With HSE06 (relaxed in HSE06), we obtain for oxygen vacancy in amorphous In–Zn–O (In:Zn = 5:1) (N = 174 atoms, sample 1) (remark: a learned potential made the glass; not checked against measurements) a long-range migration enthalpy Em from the ground-state site, q = +2 of 1.22 eV. With HSE06 (relaxed in HSE06), we obtain for interstitial H in non-crystalline Ga-Zn oxide of metal ratio Ga:Zn = 1:2 (N = 156 atoms, sample 4) (remark: a learned potential made the glass; the activation energy is too high, to judge by measurements) a long-range migration enthalpy Em from the ground-state site, q = +1 of 1.44 eV. Calculations on O-site vacancy in the amorphous phase of InGaZnO₄ (N = 168 atoms, sample 8) with DD-PBE0 (remark: a learned potential made the glass; not checked against measurements; corrected for the glass's own relaxation; a lower path may be missing) yield a long-range migration enthalpy Em from the ground-state site, q = +2 of 1.58 eV. Calculations on O-site vacancy in the amorphous phase of Ga₂O₃ (N = 180 atoms, sample 6) with DFT-r2SCAN (remark: a learned potential made the glass; not checked against measurements; corrected for the glass's own relaxation) yield a long-range migration enthalpy Em from the ground-state site, q = +2 of 1.82 eV.